Simulation summary

crystal & system & theory & remark & result \\
\hline
a-In–Ga–Zn–O with cation ratio In:Ga:Zn = 3:2:1 & nearest metal to an H on metal at interstitial H (charge -1) & r²SCAN & such values missed their lab check, which had only other elements; a learned potential made the glass; some sites aren't minima in HSE06; some sites include a lasting rearrangement of the glass; most sites probably have a lower form & ¹¹⁵In C_Q magnitude (mean of 16 In sites) 279 MHz; unsigned quadrupolar coupling C_Q of the ¹¹⁵In nucleus, lowest value among 16 sites where the species is In 175 MHz; largest absolute ¹¹⁵In quadrupole coupling constant C_Q among 16 sites where the atom is In 476 MHz; 1σ spread in the magnitude of C_Q(¹¹⁵In) across 16 In sites 98 MHz; mean absolute value of C_Q(In-115) over the 5 sites bonded to 4 O plus 1 H 311 MHz; mean absolute value of C_Q(In-115) over the 10 sites bonded to 5 O plus 1 H 273 MHz \\
a-In–Ga–Zn–O with cation ratio In:Ga:Zn = 5:1:6 & nearest metal to an H on metal at an O vacancy holding one H (charge +1) & r²SCAN & such values missed their lab check, which had only other elements; a learned potential made the glass; some sites include a lasting rearrangement of the glass & ¹¹⁵In C_Q magnitude (mean of 7 In sites) 280 MHz; unsigned quadrupolar coupling C_Q of the ¹¹⁵In nucleus, lowest value among 7 sites where the species is In 140 MHz; largest absolute ¹¹⁵In quadrupole coupling constant C_Q among 7 sites where the atom is In 430 MHz; 1σ spread in the magnitude of C_Q(¹¹⁵In) across 7 In sites 102 MHz \\